{"formula": "Sr2US4", "sg": "Pbam", "xc": "r2SCAN+rVV10 shifted to the HSE06 gap", "calculated onset above band gap [eV]": 0.23, "onset of direct absorption at 10 per μm [eV]": 3.40, "direct absorption at 589 nm [per μm]": 0.00, "efficiency of an ideal solar cell 0.5 μm thick by direct absorption [%]": 8.0}